Relaxed structures from a DFT study of perovskite SrZrO3 with 1 In for Zr and 1 F for O in 8 formula units; lowest arrangement found, stress-free

They can include metastable forms, forms that only their symmetry keeps from distorting, and reference structures, such as a clean host or a free molecule. Many lattices were held, and may come from another functional. Learned potentials proposed many of the starting structures, and made any amorphous part.

A crystal, started in the perovskite structure (1 F, 1 In, 23 O, 8 Sr and 7 Zr atoms), loosely relaxed in PBEsol with the lattice free:
40
Lattice="8.1847 -0.0465 0.0007 -0.0465 8.2257 -0.0057 0.0007 -0.0057 8.1646" pbc="T T T"
O 2.331 0.015 1.633
O 8.143 1.721 1.669
O 6.392 4.095 1.679
O 4.034 5.854 1.668
Zr 6.098 2.042 1.992
Zr 2.005 2.057 1.985
Zr 1.983 6.185 1.997
Zr 6.072 6.151 1.996
O 5.792 -0.016 2.29
O 4.048 2.366 2.319
O 1.692 4.111 2.326
O 8.111 6.441 2.325
Sr 7.986 0.066 4.042
Sr 3.973 0.157 4.008
O 1.808 1.576 4.042
O 6.487 2.256 4.033
Sr 3.867 4.253 4.024
Sr 7.978 4.284 3.996
O 5.843 5.765 4.03
O 2.388 6.452 4.005
O 1.613 4.054 5.648
O 4.033 2.347 5.748
O 5.768 -0.014 5.766
O 8.086 6.515 5.771
Zr 1.972 2.173 6.033
Zr 6.098 2.029 6.076
In 1.962 6.091 6.061
Zr 6.071 6.153 6.075
O 8.156 1.635 6.376
O 6.405 4.081 6.391
O 4.052 5.856 6.424
F 2.392 0.059 6.493
O 5.704 1.813 8.116
O 2.207 2.466 8.094
Sr 0.045 3.999 8.141
Sr 4.205 4.005 8.12
O 1.569 5.959 8.145
O 6.302 6.529 8.128
Sr 4.18 8.008 8.15
Sr 0.077 8.091 8.117

A crystal, started in the perovskite structure (1 F, 1 In, 23 O, 8 Sr and 7 Zr atoms), relaxed in PBEsol with the lattice free:
40
Lattice="8.1854 -0.0047 0.0421 -0.0047 8.2072 0.0013 0.0421 0.0013 8.1863" pbc="T T T"
O 5.864 1.684 0.039
O 2.328 5.794 0.041
O 5.858 6.483 0.046
Sr 0.154 4.113 0.109
Sr 4.179 4.101 0.208
O 6.365 4.086 1.7
O 8.185 1.688 1.822
O 8.176 6.467 1.813
O 2.436 8.196 1.788
Zr 2.048 2.026 2.063
Zr 6.138 2.034 2.084
Zr 2.045 6.143 2.059
Zr 6.135 6.139 2.082
O 1.653 4.074 2.302
O 4.093 2.377 2.35
O 4.098 5.806 2.355
O 5.908 8.191 2.465
Sr 3.922 8.163 4.009
Sr 8.084 8.169 3.956
O 1.799 1.602 4.122
O 6.422 2.385 4.133
O 6.423 5.805 4.126
O 1.77 6.533 4.077
Sr 4.333 4.109 4.17
Sr 0.095 4.137 4.256
O 2.363 4.021 5.636
O 4.107 1.611 5.921
O 4.148 6.559 5.908
O 6.597 8.197 5.96
Zr 2.103 2.147 6.12
In 2.094 6.05 6.131
Zr 6.168 2.029 6.176
Zr 6.163 6.143 6.179
O 0.044 2.374 6.414
O 5.746 4.077 6.406
O 8.181 5.781 6.473
F 1.786 0.029 6.657
Sr 4.045 8.157 8.037
O 2.356 2.374 8.184
Sr 7.994 8.173 8.179

A crystal, started in the perovskite structure (1 F, 1 In, 23 O, 8 Sr and 7 Zr atoms), relaxed in r2SCAN+rVV10 with the lattice free:
40
Lattice="8.2034 -0.0044 0.0325 -0.0044 8.2253 0.0004 0.0324 0.0004 8.204" pbc="T T T"
O 5.874 1.7 0.032
O 2.327 5.822 0.034
O 5.872 6.485 0.038
Sr 0.142 4.125 0.101
Sr 4.183 4.113 0.188
O 6.376 4.095 1.709
O 8.201 1.704 1.815
O 8.192 6.47 1.809
O 2.422 8.214 1.789
Zr 2.05 2.03 2.065
Zr 6.149 2.039 2.081
Zr 2.047 6.157 2.061
Zr 6.146 6.154 2.078
O 1.67 4.084 2.303
O 4.099 2.372 2.353
O 4.104 5.831 2.351
O 5.92 8.209 2.45
Sr 3.938 8.178 4.017
Sr 8.101 8.186 3.968
O 1.797 1.617 4.129
O 6.433 2.379 4.135
O 6.43 5.829 4.127
O 1.774 6.536 4.087
Sr 4.32 4.122 4.174
Sr 0.087 4.147 4.253
O 2.357 4.033 5.672
O 4.108 1.624 5.927
O 4.146 6.556 5.917
O 6.59 8.215 5.967
Zr 2.1 2.15 6.131
In 2.09 6.067 6.142
Zr 6.173 2.032 6.183
Zr 6.169 6.157 6.184
O 0.037 2.361 6.432
O 5.769 4.085 6.412
O 8.196 5.812 6.473
F 1.79 0.019 6.64
Sr 4.045 8.174 8.059
O 2.354 2.36 8.199
Sr 8.026 8.189 8.185

A crystal, started in the perovskite structure (1 F, 1 In, 23 O, 8 Sr and 7 Zr atoms), relaxed in LDA with the lattice free:
40
Lattice="8.1165 -0.0055 0.0457 -0.0055 8.1305 0.0013 0.0456 0.0013 8.1171" pbc="T T T"
O 5.799 1.653 0.042
O 2.318 5.737 0.039
O 5.797 6.438 0.048
Sr 0.164 4.074 0.112
Sr 4.149 4.062 0.218
O 6.318 4.047 1.667
O 8.117 1.657 1.797
O 8.107 6.42 1.791
O 2.433 8.119 1.775
Zr 2.031 2.006 2.048
Zr 2.028 6.086 2.043
Zr 6.087 2.014 2.069
Zr 6.083 6.082 2.066
O 4.059 2.37 2.347
O 1.62 4.036 2.282
O 4.063 5.737 2.347
O 5.851 8.114 2.466
Sr 8.009 8.09 3.914
O 1.745 6.478 4.047
Sr 3.88 8.085 3.971
O 1.773 1.576 4.089
O 6.384 2.378 4.101
Sr 4.307 4.072 4.149
O 6.382 5.738 4.094
Sr 0.105 4.101 4.232
O 2.343 3.986 5.58
O 4.113 6.503 5.85
O 4.075 1.586 5.859
O 6.556 8.12 5.905
Zr 6.118 2.009 6.127
Zr 2.087 2.121 6.069
In 2.079 5.996 6.08
Zr 6.113 6.086 6.13
O 0.046 2.355 6.377
O 5.69 4.039 6.363
O 8.118 5.725 6.434
F 1.779 0.026 6.613
Sr 4.002 8.08 7.958
O 2.355 2.354 8.117
Sr 7.925 8.096 8.1
